{"compound": "Ga,Ta co-doped antipolar orthorhombic Pbca ZrO2 with 12.5% Ga and 12.5% Ta on the cation sites", "system": "stress-free, Zr24Ga4Ta4O64 SQS supercell, one configuration", "method": "DFT (LDA)", "remark": "not checked against measurements", "total energy relative to the ferroelectric orthorhombic phase (Pca21) [meV per formula unit]": 10.2}
{"compound": "gas-phase reaction Sn(vinyl)4 → SnH(vinyl)3 + C2H2", "method": "ωB97M(2)//PBE0-D3(BJ)", "remark": "not checked against measurements", "Δ‡H at 298 K (one step) [kJ/mol]": 340.1}
{"compound": "Cp(ads) + O(ads) → cyclo[CCHCHCHCH](ads) + OH(ads) on the Co(0001) surface", "method": "optB88-vdW//rev-vdW-DF2", "remark": "the same calculation in rev-vdW-DF2 missed its lab check", "activation energy E_a (reference: reactants adsorbed separately) [eV]": 1.45}
{"compound": "borosilicate glass with four B to 15 Si (modelled as Si30B8O72)", "system": "reaction Si-O + HF → Si-F + H-O of one molecule with one Si-O bond, at one 1.63 Å bond picked for a low product, with the attacked Si bonded to 4 O, and the leaving O to 1 B and 1 Si at an angle of 137° to the bond, at the transition state", "method": "r²SCAN+rVV10", "remark": "the glass is a bond-switching model", "imaginary frequency (rest of the glass fixed) [cm⁻¹]": 429, "leaving-group distance d(Si–O_lg) at the attacked Si [Å]": 1.80, "interatomic distance from the attacked Si center to the F of the reacting molecule [Å]": 2.00, "separation of the migrating hydrogen from the molecule-derived fluorine [Å]": 1.13, "O(leaving)–H(transferred) distance [Å]": 1.23}
{"compound": "bilayer of α-In2Se3-type Ga2S3 (fourfold side down) in AbBcA CbBaC stacking", "system": "stacking written from the bottom layer up, anion sites capitalized", "method": "DFT (LDA)", "remark": "not checked against measurements", "energy relative to AbBcA BaAcB stacking [meV per unit cell]": 3.16, "interlayer distance between facing atomic planes [Å]": 2.996, "out-of-plane potential difference (top minus bottom, in vacuum) [mV]": -2972.2, "rigid-layer shear mode frequency [cm⁻¹]": 16.2, "layer-breathing mode (LBM) frequency for rigid layers [cm⁻¹]": 28.0}
{"compound": "bare Al(111)", "system": "recoil ejection of Al from the surface, kick along the outward normal to the Al atom, which has 9 Al-Al bonds to the surface and is outermost, 0.83 nm² cell at 0 K", "method": "r²SCAN molecular dynamics", "remark": "this method missed its lab check on differences between elements' cohesive energies; from the kinematics of one elastic head-on hit from behind, so not a sputtering threshold", "He ion energy at which the maximum energy transfer equals the threshold recoil energy [eV]": 9.79, "Ne ion energy at which the maximum energy transfer equals the threshold recoil energy [eV]": 4.50, "Ar ion energy at which the maximum energy transfer equals the threshold recoil energy [eV]": 4.58, "Kr ion energy at which the maximum energy transfer equals the threshold recoil energy [eV]": 5.98, "Xe ion energy at which the maximum energy transfer equals the threshold recoil energy [eV]": 7.79, "minimum electron kinetic energy needed to reach the recoil threshold [keV]": 51.6}
{"compound": "reduced-density amorphous InGaZnO4 (ρ = 5.53 g cm⁻³)", "system": "In atom (with a share of the trapped electrons; neighbours O at 2.06, 2.15 and 2.49 Å; nearest metal Zn at 2.56 Å; 1.89 Å from the defect) at an O vacancy holding one H (charge -1; as H on metal; the missing O was bonded to 1 In and 2 Zn; nearest metals Zn at 1.2 Å, In at 1.9 Å, Zn at 2.1 Å, Ga at 3.1 Å and Zn at 3.7 Å)", "method": "DFT (r2SCAN)", "remark": "such values missed their lab check, which had only other elements; a learned potential made the glass; metals trap two of the electrons, and in HSE06 such forms are almost never as stable as charge +1; includes a lasting rearrangement of the glass; the sign means little, as η is near 1", "indium-115 quadrupolar coupling C_Q [MHz]": -503, "quadrupole asymmetry parameter η": 0.99}
{"compound": "hexafluorobutadiene adsorbed on Si(100)-(2×1), with one H on each dimer atom", "system": "coverage 0.85 per nm², reacted: split into C4F5 (on Si) and F (on Si), 1 C-F bond opened", "method": "RPBE-D3//r²SCAN+rVV10", "remark": "not checked against measurements; other products may be lower", "adsorption energy with surface reaction, referenced to the gas-phase molecule (exothermic negative) [eV]": -2.10}
{"compound": "a-InGaZnO (In:Ga:Zn = 1:4:1)", "system": "In atom (neighbours O at 2.11, 2.12 and 2.16 Å; nearest metal Ga at 3.35 Å; 1.6 Å from the defect) with the most spin in its sphere at an O vacancy (charge +1; the missing O was bonded to 1 In and 2 Ga; nearest metals In at 1.6 Å, Ga at 2.6 Å, Ga at 3.1 Å, Zn at 3.3 Å and Ga at 3.4 Å)", "method": "DFT (r2SCAN)", "remark": "a learned potential made the glass; this form is never the stable one in HSE06", "s-orbital spin population in the atom's PAW sphere [electrons]": 0.213, "p-projected spin density integrated over the atomic PAW sphere [electrons]": 0.091, "d-orbital spin population in the atom's PAW sphere [electrons]": -0.002}
{"compound": "In-Ga-O in the amorphous phase (In:Ga at. ratio 1:2)", "system": "In atom (bonded to 5 O and 1 H; to 5 O without the defect; 1.88 Å from the defect) at interstitial H (charge -1; as H on metal; nearest metals In at 1.9 Å, In at 1.9 Å, Ga at 2.7 Å, Ga at 2.8 Å and Ga at 3.3 Å)", "method": "LAK on r²SCAN geometries", "remark": "such values missed their lab check, which had only other elements; a learned potential made the glass; usually not the lowest form at this charge", "indium-115 quadrupolar coupling C_Q [MHz]": 225}
{"compound": "isolated neutral Sb–Au atom pair", "system": "lowest-lying state found, classical elastic scattering, repulsive part of the interaction, vs. relative kinetic energy", "method": "scalar-relativistic CCSD(T)", "remark": "not checked against measurements", "momentum-transfer cross section at 100 eV [Å²]": 5.79, "momentum-transfer cross section at 300 eV [Å²]": 3.86}
{"compound": "monoclinic hafnium oxide", "space_group": "P2_1/c, no. 14", "system": "Os_Hf, lowest-energy configuration for each charge state", "method": "DFT (r2SCAN)", "remark": "not checked against measurements", "ε(+1/0) − E_v [eV]": 2.09, "rate of change with pressure of E_T − E_V for the (+1/0) level [meV/GPa]": 6, "pressure derivative of the (+1/0) level depth below the conduction-band minimum [meV/GPa]": 0}
{"compound": "clean ruthenium (0001) surface", "system": "reaction Ru(tmm)(CO)3 → Ru(tmm)(CO)2* + CO* (Ru(tmm)(CO)3 = tricarbonyl(trimethylenemethane)ruthenium) at a full inhibitor layer of butylphosphonic acid (bound by BuPO3H2 → PC4H10O3* + ½ H2; 5.7 per nm²), less one molecule per cell,, cell footprint 1.57 nm²", "method": "r²SCAN+rVV10", "remark": "not checked against measurements; from a constrained structure, not a true saddle; the inhibitors move aside, over an unknown barrier; the reference layer relaxed to a lower form", "TS energy relative to separated reactants [eV]": 2.83, "energy barrier with respect to the adsorbed state [eV]": 3.32, "change in transition-state energy on inhibition, inhibited minus uninhibited, most favourable site on each surface [eV]": 6.77}
{"compound": "rutile TiO2", "space_group": "P42/mnm", "system": "interstitial H, charge 0, spin 1/2, about C1 symmetry, nucleus: Ti with 6 O at 1.91 to 2.00 Å, 3.5 Å from the atom with the most spin", "method": "r²SCAN on HSE06 geometries", "remark": "hardly checked against measurements for such a metal; the orbital term is left out, and may be large; in a test radical the isotropic part was over 25% off the all-electron value", "dipolar hyperfine constant T for ⁴⁷Ti (A∥ = a_iso + 2T) [MHz]": -0.56}
{"compound": "am-Ga2O3", "system": "O atom (bonded to 3 Ga at 1.90 to 2.01 Å), defect-free, melt-quenched sample 3", "method": "LAK on r²SCAN geometries", "remark": "such values missed their lab check; a learned potential made the glass", "¹⁷O quadrupole coupling constant (C_Q) [MHz]": 6.70}
{"compound": "isolated neutral Tc–Tl atom pair", "system": "lowest state found, E(AB) − E(A) − E(B)", "method": "scalar-relativistic ωB97M-V", "remark": "not checked against measurements", "interaction energy at a separation of 0.9 Å [eV]": 453.7, "interaction energy at a separation of 1 Å [eV]": 284.4}